Computed values

ScPb₂TaO₆ (Amm2, no. 38), neutral O self-interstitial, 30-atom cell by DFT (PBEsol) -> largest shift of a host atom 0.743 Å
ordered Hg₀.₅Zn₀.₅Se₀.₅Te₀.₅ (R3m, no. 160), substitutional Cu impurity at the Hg site, 1 in 7 by r2SCAN meta-GGA -> lattice constant a 4.308 Å, lattice constant c 21.02 Å, mean distance from the doped site to its 4 nearest neighbours 2.464 Å, change in volume per atom -2.794 %
ordered PdTe₀.₅Se₁.₅ (Pc, no. 7), neutral Se-on-Te antisite defect, 24-atom cell, from the pure elements by rev-vdW-DF2 -> defect formation energy 0.04 eV
vanadium dioxide (VO₂), thin (100)-oriented layer, about 11 Å thick by DFT (PBEsol) -> lattice constant a 2.802 Å, lattice constant b 4.536 Å, mean distance to the nearest neighbour 1.840 Å, height between the outermost atoms 11.02 Å
BiSb₃Se₃Te₃, neutral vacancy on the Se sublattice (next to 1 Bi and 5 Sb) in a sheet, 20-atom cell by PBEsol+D3(BJ) (remark: doubtful) -> ionization potential 4.37 eV
LaAl₂Pb₂(101̄1) slab (P3̄m1, no. 164), 10.9 Å film by SevenNet-0 (machine-learned potential) -> surface energy 0.55 J/m²
BaO2 (Pnma), F substituting for O (site 2 of 2), 1 in 16 by PBE0 -> theoretical widest gap near the Fermi level 3.567 eV, theoretical gap between filled and empty levels 1.981 eV, net spin moment of the cell 1 μB, largest spin moment on one atom 0.337 μB
Mo₃B (Cmcm, no. 63), substitutional C impurity at the B site, 1 in 6 by r2SCAN meta-GGA -> substitution energy 1.07 eV
CuPd5P2As2 (Fmm2) by DFT (PBEsol) -> density 7.702 g/cm³, mean distance to the nearest neighbour 2.370 Å, lattice constant a 7.683 Å, lattice constant b 8.243 Å, lattice constant c 10.99 Å, mean distance from Cu to its 6 nearest neighbours 2.529 Å
RhCo (P6̄m2, no. 187) by DFT (PBEsol) -> bulk modulus 243 GPa
W₃S₄Se₂ (Cm, no. 8) by optB88-vdW -> hole mass (harmonic mean over directions) 0.742 m_e
ordered W₀.₅Mo₀.₅GeSi, thin (100)-oriented layer, about 8 Å thick (on the ordered crystal's own axes) by DFT (PBE) -> density of states within about 0.2 eV of the Fermi level 0.661 states/eV per atom